Relaxed structures from a DFT study of HCOO adsorbed on Ir(111) precovered with 2.9 CH2CHCH2 per nm²

They can include metastable forms and reference structures, such as a clean host or a free molecule. Learned potentials proposed many of the starting structures, and made any amorphous part.

A slab (C10H16Ir96O2), relaxed in rev-vdW-DF2 with the first 64 atoms held:
124
Lattice="10.9144 0 0 -5.4572 9.4522 0 0 0 27.5" pbc="T T F"
Ir 1.364 0.788 6
Ir 4.093 0.788 6
Ir 6.822 0.788 6
Ir 9.55 0.788 6
Ir 0 3.151 6
Ir 2.729 3.151 6
Ir 5.457 3.151 6
Ir 8.186 3.151 6
Ir -1.364 5.514 6
Ir 1.364 5.514 6
Ir 4.093 5.514 6
Ir 6.822 5.514 6
Ir -2.729 7.877 6
Ir 0 7.877 6
Ir 2.729 7.877 6
Ir 5.457 7.877 6
Ir 0 0 8.228
Ir 2.729 0 8.228
Ir 5.457 0 8.228
Ir 8.186 0 8.228
Ir -1.364 2.363 8.228
Ir 1.364 2.363 8.228
Ir 4.093 2.363 8.228
Ir 6.822 2.363 8.228
Ir -2.729 4.726 8.228
Ir 0 4.726 8.228
Ir 2.729 4.726 8.228
Ir 5.457 4.726 8.228
Ir -4.093 7.089 8.228
Ir -1.364 7.089 8.228
Ir 1.364 7.089 8.228
Ir 4.093 7.089 8.228
Ir 0 1.575 10.456
Ir 2.729 1.575 10.456
Ir 5.457 1.575 10.456
Ir 8.186 1.575 10.456
Ir -1.364 3.938 10.456
Ir 1.364 3.938 10.456
Ir 4.093 3.938 10.456
Ir 6.822 3.938 10.456
Ir -2.729 6.301 10.456
Ir 0 6.301 10.456
Ir 2.729 6.301 10.456
Ir 5.457 6.301 10.456
Ir -4.093 8.665 10.456
Ir -1.364 8.665 10.456
Ir 1.364 8.665 10.456
Ir 4.093 8.665 10.456
Ir 1.364 0.788 12.684
Ir 4.093 0.788 12.684
Ir 6.822 0.788 12.684
Ir 9.55 0.788 12.684
Ir 0 3.151 12.684
Ir 2.729 3.151 12.684
Ir 5.457 3.151 12.684
Ir 8.186 3.151 12.684
Ir -1.364 5.514 12.684
Ir 1.364 5.514 12.684
Ir 4.093 5.514 12.684
Ir 6.822 5.514 12.684
Ir -2.729 7.877 12.684
Ir 0 7.877 12.684
Ir 2.729 7.877 12.684
Ir 5.457 7.877 12.684
Ir 5.449 0.001 14.919
Ir -1.345 2.372 14.924
Ir 1.371 2.362 14.934
Ir 4.103 2.355 14.879
Ir 6.816 2.366 14.927
Ir -2.712 4.725 14.916
Ir 0.009 4.717 14.912
Ir 2.728 4.727 14.917
Ir 5.474 4.726 14.876
Ir -4.076 7.096 14.922
Ir -1.36 7.094 14.94
Ir 1.363 7.069 14.892
Ir 4.078 7.066 14.905
Ir -5.448 9.446 14.914
Ir -2.726 9.441 14.911
Ir 2.724 9.451 14.869
Ir 8.2 1.521 17.04
Ir 2.753 1.594 17.04
Ir 4.152 3.929 17.041
Ir -0.002 6.295 17.048
Ir 5.445 6.287 17.032
Ir 1.408 8.647 17.048
Ir 4.064 8.651 17.041
Ir 0.004 1.557 17.131
Ir -1.356 3.905 17.138
Ir 1.407 3.923 17.148
Ir -2.745 6.307 17.144
Ir -4.107 8.659 17.119
Ir 5.501 1.587 17.192
Ir 6.837 3.956 17.177
Ir -1.326 8.636 17.169
Ir 2.743 6.301 17.297
C -1.959 3.715 19.172
C 1.679 4.217 19.243
C 7.628 4.391 19.164
C -3.153 5.875 19.189
O -4.263 8.831 19.248
C 4.295 0.745 19.28
O 0.105 1.382 19.254
C 5.48 1.549 19.341
C 1.852 5.679 19.296
C -1.186 8.757 19.306
H 3.327 1.265 19.381
C 3.105 6.347 19.428
H 8.922 2.66 19.48
H 0.942 6.263 19.496
H 6.86 6.406 19.526
H 2.572 3.673 19.584
H 6.383 1.056 19.718
H 5.342 2.569 19.709
H 0.778 3.849 19.748
H 3.984 5.753 19.697
H -2.095 8.316 19.72
H -0.26 8.291 19.664
C 0.638 0.374 19.8
H 6.855 3.963 19.826
H -1.196 4.251 19.766
H -2.273 6.223 19.757
H 3.117 7.374 19.801
H 0.618 0.36 20.908

A slab (C10H16Ir96O2), relaxed in rev-vdW-DF2 with the first 64 atoms held:
124
Lattice="10.9144 0 0 -5.4572 9.4522 0 0 0 27.5" pbc="T T F"
Ir 1.364 0.788 6
Ir 4.093 0.788 6
Ir 6.822 0.788 6
Ir 9.55 0.788 6
Ir 0 3.151 6
Ir 2.729 3.151 6
Ir 5.457 3.151 6
Ir 8.186 3.151 6
Ir -1.364 5.514 6
Ir 1.364 5.514 6
Ir 4.093 5.514 6
Ir 6.822 5.514 6
Ir -2.729 7.877 6
Ir 0 7.877 6
Ir 2.729 7.877 6
Ir 5.457 7.877 6
Ir 0 0 8.228
Ir 2.729 0 8.228
Ir 5.457 0 8.228
Ir 8.186 0 8.228
Ir -1.364 2.363 8.228
Ir 1.364 2.363 8.228
Ir 4.093 2.363 8.228
Ir 6.822 2.363 8.228
Ir -2.729 4.726 8.228
Ir 0 4.726 8.228
Ir 2.729 4.726 8.228
Ir 5.457 4.726 8.228
Ir -4.093 7.089 8.228
Ir -1.364 7.089 8.228
Ir 1.364 7.089 8.228
Ir 4.093 7.089 8.228
Ir 0 1.575 10.456
Ir 2.729 1.575 10.456
Ir 5.457 1.575 10.456
Ir 8.186 1.575 10.456
Ir -1.364 3.938 10.456
Ir 1.364 3.938 10.456
Ir 4.093 3.938 10.456
Ir 6.822 3.938 10.456
Ir -2.729 6.301 10.456
Ir 0 6.301 10.456
Ir 2.729 6.301 10.456
Ir 5.457 6.301 10.456
Ir -4.093 8.665 10.456
Ir -1.364 8.665 10.456
Ir 1.364 8.665 10.456
Ir 4.093 8.665 10.456
Ir 1.364 0.788 12.684
Ir 4.093 0.788 12.684
Ir 6.822 0.788 12.684
Ir 9.55 0.788 12.684
Ir 0 3.151 12.684
Ir 2.729 3.151 12.684
Ir 5.457 3.151 12.684
Ir 8.186 3.151 12.684
Ir -1.364 5.514 12.684
Ir 1.364 5.514 12.684
Ir 4.093 5.514 12.684
Ir 6.822 5.514 12.684
Ir -2.729 7.877 12.684
Ir 0 7.877 12.684
Ir 2.729 7.877 12.684
Ir 5.457 7.877 12.684
Ir 5.448 0.011 14.899
Ir 1.37 2.347 14.925
Ir 4.097 2.349 14.896
Ir -1.343 2.379 14.95
Ir 6.81 2.358 14.904
Ir -2.711 4.728 14.914
Ir 0.006 4.716 14.888
Ir 2.74 4.733 14.9
Ir 5.469 4.734 14.884
Ir -1.366 7.085 14.894
Ir 1.375 7.07 14.922
Ir 4.1 7.072 14.903
Ir -2.733 9.447 14.926
Ir 2.728 9.448 14.865
Ir 5.463 9.438 14.911
Ir -4.077 7.079 14.968
Ir 8.188 1.552 17.046
Ir 1.389 3.932 17.04
Ir 4.11 3.938 17.022
Ir 6.813 3.919 17.045
Ir 0.026 6.306 17.049
Ir -1.342 8.644 17.045
Ir 4.047 8.679 17.03
Ir 0.009 1.556 17.134
Ir -4.091 8.663 17.125
Ir 1.372 8.66 17.052
Ir 2.769 1.578 17.152
Ir -1.352 3.911 17.177
Ir -2.733 6.294 17.175
Ir 5.444 6.264 17.15
Ir 5.505 1.568 17.305
Ir 2.712 6.299 17.316
C 3.245 1.601 19.24
C 5.019 6.218 19.245
O -4.29 8.804 19.247
O 0.031 1.324 19.257
C 4.645 2.063 19.288
C -1.333 3.973 19.327
C -1.394 5.402 19.258
H -0.443 5.955 19.335
C -2.607 6.173 19.308
C 3.641 6.733 19.297
C 5.765 1.19 19.418
C 2.474 5.925 19.43
H 4.807 3.124 19.512
H 3.534 7.805 19.511
H 3.138 0.581 19.629
H 5.107 5.191 19.627
H 5.587 0.139 19.667
H 2.544 2.293 19.727
H -0.398 3.535 19.679
H 8.687 3.471 19.717
H 2.59 4.867 19.686
H 7.445 5.629 19.704
H 5.741 6.885 19.726
H -2.515 7.191 19.699
C 0.564 0.317 19.802
H 6.712 1.59 19.789
H 1.571 6.392 19.831
H 0.501 0.274 20.907

A slab (C10H16Ir96O2), relaxed in rev-vdW-DF2 with the first 64 atoms held:
124
Lattice="10.9144 0 0 -5.4572 9.4522 0 0 0 27.5" pbc="T T F"
Ir 1.364 0.788 6
Ir 4.093 0.788 6
Ir 6.822 0.788 6
Ir 9.55 0.788 6
Ir 0 3.151 6
Ir 2.729 3.151 6
Ir 5.457 3.151 6
Ir 8.186 3.151 6
Ir -1.364 5.514 6
Ir 1.364 5.514 6
Ir 4.093 5.514 6
Ir 6.822 5.514 6
Ir -2.729 7.877 6
Ir 0 7.877 6
Ir 2.729 7.877 6
Ir 5.457 7.877 6
Ir 0 0 8.228
Ir 2.729 0 8.228
Ir 5.457 0 8.228
Ir 8.186 0 8.228
Ir -1.364 2.363 8.228
Ir 1.364 2.363 8.228
Ir 4.093 2.363 8.228
Ir 6.822 2.363 8.228
Ir -2.729 4.726 8.228
Ir 0 4.726 8.228
Ir 2.729 4.726 8.228
Ir 5.457 4.726 8.228
Ir -4.093 7.089 8.228
Ir -1.364 7.089 8.228
Ir 1.364 7.089 8.228
Ir 4.093 7.089 8.228
Ir 0 1.575 10.456
Ir 2.729 1.575 10.456
Ir 5.457 1.575 10.456
Ir 8.186 1.575 10.456
Ir -1.364 3.938 10.456
Ir 1.364 3.938 10.456
Ir 4.093 3.938 10.456
Ir 6.822 3.938 10.456
Ir -2.729 6.301 10.456
Ir 0 6.301 10.456
Ir 2.729 6.301 10.456
Ir 5.457 6.301 10.456
Ir -4.093 8.665 10.456
Ir -1.364 8.665 10.456
Ir 1.364 8.665 10.456
Ir 4.093 8.665 10.456
Ir 1.364 0.788 12.684
Ir 4.093 0.788 12.684
Ir 6.822 0.788 12.684
Ir 9.55 0.788 12.684
Ir 0 3.151 12.684
Ir 2.729 3.151 12.684
Ir 5.457 3.151 12.684
Ir 8.186 3.151 12.684
Ir -1.364 5.514 12.684
Ir 1.364 5.514 12.684
Ir 4.093 5.514 12.684
Ir 6.822 5.514 12.684
Ir -2.729 7.877 12.684
Ir 0 7.877 12.684
Ir 2.729 7.877 12.684
Ir 5.457 7.877 12.684
Ir 2.738 0 14.913
Ir -1.358 2.358 14.928
Ir 1.361 2.364 14.918
Ir 4.108 2.363 14.904
Ir 6.826 2.366 14.909
Ir -2.721 4.725 14.922
Ir 0.002 4.718 14.906
Ir 2.731 4.713 14.925
Ir 5.468 4.717 14.898
Ir -4.076 7.097 14.924
Ir -1.36 7.092 14.91
Ir 1.359 7.077 14.905
Ir 4.085 7.065 14.883
Ir -5.453 9.447 14.928
Ir 2.712 9.443 14.889
Ir 0.005 9.451 14.925
Ir 8.166 1.52 17.043
Ir 2.739 1.608 17.032
Ir -0.033 6.281 17.034
Ir 5.443 6.322 17.027
Ir -0.007 1.55 17.13
Ir -1.368 3.896 17.145
Ir 1.339 3.947 17.14
Ir -2.743 6.318 17.147
Ir 4.054 8.629 17.05
Ir -4.092 8.669 17.132
Ir 5.443 1.595 17.156
Ir 6.84 3.949 17.157
Ir 4.137 3.95 17.156
Ir 2.734 6.279 17.179
Ir 1.381 8.614 17.174
Ir -1.337 8.674 17.164
C 4.958 1.14 19.187
O 0.125 1.374 19.247
C -1.991 3.672 19.171
C 7.612 4.378 19.16
C 1.504 4.537 19.183
C 3.982 4.558 19.194
C 2.736 5.376 19.169
C -3.149 5.864 19.19
C 0.764 8.46 19.208
C -0.582 9.103 19.168
O -4.163 8.865 19.251
H 4.012 1.614 19.486
H 8.855 2.612 19.459
H 0.608 5.085 19.51
H 4.864 5.129 19.516
H 6.874 6.408 19.531
H 0.736 7.413 19.543
C 0.713 0.397 19.797
H 5.792 1.546 19.789
H 1.591 3.594 19.751
H 3.898 3.63 19.785
H 6.816 3.95 19.796
H -1.209 4.166 19.773
H -2.266 6.211 19.753
H 2.73 6.277 19.808
H -1.371 8.646 19.792
H 1.519 9.022 19.784
H 0.724 0.406 20.904

A slab (C10H16Ir96O2), relaxed in rev-vdW-DF2 with the first 64 atoms held:
124
Lattice="10.9144 0 0 -5.4572 9.4522 0 0 0 27.5" pbc="T T F"
Ir 1.364 0.788 6
Ir 4.093 0.788 6
Ir 6.822 0.788 6
Ir 9.55 0.788 6
Ir 0 3.151 6
Ir 2.729 3.151 6
Ir 5.457 3.151 6
Ir 8.186 3.151 6
Ir -1.364 5.514 6
Ir 1.364 5.514 6
Ir 4.093 5.514 6
Ir 6.822 5.514 6
Ir -2.729 7.877 6
Ir 0 7.877 6
Ir 2.729 7.877 6
Ir 5.457 7.877 6
Ir 0 0 8.228
Ir 2.729 0 8.228
Ir 5.457 0 8.228
Ir 8.186 0 8.228
Ir -1.364 2.363 8.228
Ir 1.364 2.363 8.228
Ir 4.093 2.363 8.228
Ir 6.822 2.363 8.228
Ir -2.729 4.726 8.228
Ir 0 4.726 8.228
Ir 2.729 4.726 8.228
Ir 5.457 4.726 8.228
Ir -4.093 7.089 8.228
Ir -1.364 7.089 8.228
Ir 1.364 7.089 8.228
Ir 4.093 7.089 8.228
Ir 0 1.575 10.456
Ir 2.729 1.575 10.456
Ir 5.457 1.575 10.456
Ir 8.186 1.575 10.456
Ir -1.364 3.938 10.456
Ir 1.364 3.938 10.456
Ir 4.093 3.938 10.456
Ir 6.822 3.938 10.456
Ir -2.729 6.301 10.456
Ir 0 6.301 10.456
Ir 2.729 6.301 10.456
Ir 5.457 6.301 10.456
Ir -4.093 8.665 10.456
Ir -1.364 8.665 10.456
Ir 1.364 8.665 10.456
Ir 4.093 8.665 10.456
Ir 1.364 0.788 12.684
Ir 4.093 0.788 12.684
Ir 6.822 0.788 12.684
Ir 9.55 0.788 12.684
Ir 0 3.151 12.684
Ir 2.729 3.151 12.684
Ir 5.457 3.151 12.684
Ir 8.186 3.151 12.684
Ir -1.364 5.514 12.684
Ir 1.364 5.514 12.684
Ir 4.093 5.514 12.684
Ir 6.822 5.514 12.684
Ir -2.729 7.877 12.684
Ir 0 7.877 12.684
Ir 2.729 7.877 12.684
Ir 5.457 7.877 12.684
Ir 5.449 0 14.919
Ir -1.345 2.371 14.923
Ir 1.37 2.363 14.934
Ir 4.103 2.359 14.885
Ir 6.816 2.366 14.927
Ir -2.713 4.726 14.916
Ir 0.008 4.718 14.912
Ir 2.724 4.725 14.909
Ir 5.475 4.728 14.877
Ir -4.074 7.098 14.922
Ir -1.365 7.098 14.936
Ir 1.364 7.063 14.9
Ir 4.081 7.063 14.905
Ir -5.447 9.448 14.913
Ir -2.727 9.442 14.914
Ir 2.723 9.45 14.869
Ir 8.2 1.519 17.04
Ir 2.751 1.599 17.043
Ir 4.147 3.927 17.038
Ir 5.448 6.293 17.035
Ir 1.404 8.642 17.043
Ir 4.068 8.65 17.038
Ir 0.007 1.558 17.131
Ir -1.358 3.903 17.14
Ir 1.38 3.943 17.148
Ir -2.744 6.304 17.146
Ir -0.005 6.285 17.051
Ir -4.108 8.659 17.12
Ir 5.501 1.585 17.187
Ir 6.832 3.959 17.169
Ir -1.325 8.636 17.173
Ir 2.751 6.3 17.313
C -1.993 3.66 19.162
C 1.626 4.274 19.246
C 7.615 4.375 19.16
C -3.128 5.855 19.191
O -4.273 8.826 19.25
C 4.291 0.725 19.283
O 0.107 1.384 19.254
C 5.479 1.526 19.333
C 2.739 5.241 19.291
C -1.2 8.739 19.312
H 3.326 1.251 19.385
H 8.847 2.596 19.438
C 2.578 6.65 19.437
H 3.738 4.827 19.485
H 6.901 6.404 19.542
H 0.69 4.684 19.65
H 6.381 1.03 19.709
H 5.344 2.543 19.712
H 1.858 3.309 19.715
H -2.231 6.177 19.747
H 1.592 7.032 19.716
H -2.116 8.306 19.719
H -0.28 8.261 19.671
C 0.629 0.37 19.801
H 6.83 3.965 19.819
H -1.214 4.139 19.779
H 3.418 7.242 19.809
H 0.602 0.355 20.908

A slab (C10H16Ir96O2), relaxed in rev-vdW-DF2 with the first 64 atoms held:
124
Lattice="10.9144 0 0 -5.4572 9.4522 0 0 0 27.5" pbc="T T F"
Ir 1.364 0.788 6
Ir 4.093 0.788 6
Ir 6.822 0.788 6
Ir 9.55 0.788 6
Ir 0 3.151 6
Ir 2.729 3.151 6
Ir 5.457 3.151 6
Ir 8.186 3.151 6
Ir -1.364 5.514 6
Ir 1.364 5.514 6
Ir 4.093 5.514 6
Ir 6.822 5.514 6
Ir -2.729 7.877 6
Ir 0 7.877 6
Ir 2.729 7.877 6
Ir 5.457 7.877 6
Ir 0 0 8.228
Ir 2.729 0 8.228
Ir 5.457 0 8.228
Ir 8.186 0 8.228
Ir -1.364 2.363 8.228
Ir 1.364 2.363 8.228
Ir 4.093 2.363 8.228
Ir 6.822 2.363 8.228
Ir -2.729 4.726 8.228
Ir 0 4.726 8.228
Ir 2.729 4.726 8.228
Ir 5.457 4.726 8.228
Ir -4.093 7.089 8.228
Ir -1.364 7.089 8.228
Ir 1.364 7.089 8.228
Ir 4.093 7.089 8.228
Ir 0 1.575 10.456
Ir 2.729 1.575 10.456
Ir 5.457 1.575 10.456
Ir 8.186 1.575 10.456
Ir -1.364 3.938 10.456
Ir 1.364 3.938 10.456
Ir 4.093 3.938 10.456
Ir 6.822 3.938 10.456
Ir -2.729 6.301 10.456
Ir 0 6.301 10.456
Ir 2.729 6.301 10.456
Ir 5.457 6.301 10.456
Ir -4.093 8.665 10.456
Ir -1.364 8.665 10.456
Ir 1.364 8.665 10.456
Ir 4.093 8.665 10.456
Ir 1.364 0.788 12.684
Ir 4.093 0.788 12.684
Ir 6.822 0.788 12.684
Ir 9.55 0.788 12.684
Ir 0 3.151 12.684
Ir 2.729 3.151 12.684
Ir 5.457 3.151 12.684
Ir 8.186 3.151 12.684
Ir -1.364 5.514 12.684
Ir 1.364 5.514 12.684
Ir 4.093 5.514 12.684
Ir 6.822 5.514 12.684
Ir -2.729 7.877 12.684
Ir 0 7.877 12.684
Ir 2.729 7.877 12.684
Ir 5.457 7.877 12.684
Ir -1.348 2.358 14.922
Ir 1.365 2.353 14.891
Ir 4.103 2.377 14.894
Ir 6.835 2.373 14.88
Ir -2.718 4.729 14.913
Ir -0.003 4.731 14.891
Ir 2.741 4.725 14.92
Ir 5.466 4.713 14.912
Ir -4.08 7.085 14.927
Ir -1.358 7.093 14.917
Ir 1.367 7.09 14.932
Ir 4.082 7.068 14.888
Ir -2.72 9.435 14.921
Ir 0.004 9.438 14.92
Ir 2.711 9.436 14.9
Ir 5.457 9.439 14.922
Ir 8.176 1.546 17.032
Ir 2.751 1.59 17.027
Ir 5.481 1.609 17.036
Ir 1.346 3.916 17.041
Ir -0.004 6.249 17.049
Ir 5.45 6.312 17.028
Ir 4.073 8.633 17.041
Ir 0.013 1.551 17.128
Ir -2.736 6.303 17.139
Ir -4.098 8.656 17.133
Ir -1.332 3.896 17.159
Ir 6.863 3.925 17.174
Ir 2.726 6.276 17.175
Ir -1.354 8.691 17.151
Ir 4.106 3.918 17.298
Ir 1.368 8.673 17.299
C -1.945 3.676 19.183
C 7.646 4.366 19.166
C -3.112 5.852 19.184
C -0.97 8.771 19.245
O 0.155 1.381 19.256
C 4.039 4.894 19.302
C 2.923 5.862 19.262
C 0.414 8.267 19.306
O -4.198 8.836 19.253
C 3.886 3.481 19.41
C 1.566 9.1 19.414
H 8.92 2.616 19.474
H 5.024 5.311 19.539
H 6.925 6.409 19.54
H 0.532 7.202 19.539
H 4.393 0.36 19.586
H 6.874 0.71 19.633
H 2.897 3.075 19.647
H 1.979 5.436 19.634
H -2.217 6.179 19.741
H -1.706 8.13 19.744
C 0.711 0.385 19.802
H 4.726 2.891 19.788
H 6.872 3.941 19.832
H -1.168 4.185 19.78
H 3.172 6.797 19.781
H 2.491 8.688 19.821
H 0.724 0.389 20.909

A slab (C9H15Ir96), relaxed in rev-vdW-DF2 with the first 64 atoms held:
120
Lattice="10.9144 0 0 -5.4572 9.4522 0 0 0 27.5" pbc="T T F"
Ir 1.364 0.788 6
Ir 4.093 0.788 6
Ir 6.822 0.788 6
Ir 9.55 0.788 6
Ir 0 3.151 6
Ir 2.729 3.151 6
Ir 5.457 3.151 6
Ir 8.186 3.151 6
Ir -1.364 5.514 6
Ir 1.364 5.514 6
Ir 4.093 5.514 6
Ir 6.822 5.514 6
Ir -2.729 7.877 6
Ir 0 7.877 6
Ir 2.729 7.877 6
Ir 5.457 7.877 6
Ir 0 0 8.228
Ir 2.729 0 8.228
Ir 5.457 0 8.228
Ir 8.186 0 8.228
Ir -1.364 2.363 8.228
Ir 1.364 2.363 8.228
Ir 4.093 2.363 8.228
Ir 6.822 2.363 8.228
Ir -2.729 4.726 8.228
Ir 0 4.726 8.228
Ir 2.729 4.726 8.228
Ir 5.457 4.726 8.228
Ir -4.093 7.089 8.228
Ir -1.364 7.089 8.228
Ir 1.364 7.089 8.228
Ir 4.093 7.089 8.228
Ir 0 1.575 10.456
Ir 2.729 1.575 10.456
Ir 5.457 1.575 10.456
Ir 8.186 1.575 10.456
Ir -1.364 3.938 10.456
Ir 1.364 3.938 10.456
Ir 4.093 3.938 10.456
Ir 6.822 3.938 10.456
Ir -2.729 6.301 10.456
Ir 0 6.301 10.456
Ir 2.729 6.301 10.456
Ir 5.457 6.301 10.456
Ir -4.093 8.665 10.456
Ir -1.364 8.665 10.456
Ir 1.364 8.665 10.456
Ir 4.093 8.665 10.456
Ir 1.364 0.788 12.684
Ir 4.093 0.788 12.684
Ir 6.822 0.788 12.684
Ir 9.55 0.788 12.684
Ir 0 3.151 12.684
Ir 2.729 3.151 12.684
Ir 5.457 3.151 12.684
Ir 8.186 3.151 12.684
Ir -1.364 5.514 12.684
Ir 1.364 5.514 12.684
Ir 4.093 5.514 12.684
Ir 6.822 5.514 12.684
Ir -2.729 7.877 12.684
Ir 0 7.877 12.684
Ir 2.729 7.877 12.684
Ir 5.457 7.877 12.684
Ir 5.45 0.001 14.927
Ir -1.361 2.38 14.896
Ir 1.381 2.37 14.918
Ir 4.106 2.358 14.892
Ir 6.815 2.364 14.938
Ir -2.714 4.725 14.923
Ir 0.006 4.718 14.916
Ir 2.727 4.727 14.925
Ir 5.47 4.723 14.884
Ir -4.079 7.078 14.896
Ir -1.36 7.091 14.944
Ir 1.364 7.071 14.897
Ir 4.075 7.066 14.916
Ir -5.45 9.447 14.892
Ir -2.714 9.447 14.891
Ir 2.725 9.449 14.879
Ir 8.22 1.524 17.047
Ir 4.152 3.93 17.047
Ir 5.458 6.3 17.041
Ir 0.013 1.546 17.069
Ir 2.716 1.577 17.057
Ir -1.347 3.886 17.148
Ir -0.002 6.301 17.052
Ir 1.412 8.649 17.056
Ir -4.107 8.667 17.055
Ir 4.107 8.671 17.064
Ir 5.498 1.586 17.194
Ir 1.396 3.909 17.166
Ir 6.842 3.958 17.191
Ir -2.756 6.324 17.153
Ir -1.352 8.639 17.174
Ir 2.744 6.306 17.288
C -1.94 3.726 19.19
C 7.643 4.399 19.175
C -3.137 5.885 19.204
C 4.245 0.778 19.274
C 5.466 1.526 19.343
C 1.683 4.224 19.254
C 1.847 5.688 19.295
C -1.308 8.792 19.31
H 3.299 1.338 19.369
C 3.097 6.359 19.422
H 8.939 2.675 19.515
H 0.935 6.27 19.489
H 2.582 3.691 19.596
H 6.877 6.407 19.557
H 6.343 0.989 19.72
H 5.374 2.549 19.72
H 3.976 5.767 19.695
H -0.427 8.278 19.715
H -2.255 8.407 19.698
H 0.791 3.86 19.776
H 6.871 3.97 19.837
H -1.181 4.274 19.775
H -2.251 6.23 19.764
H 3.11 7.389 19.788
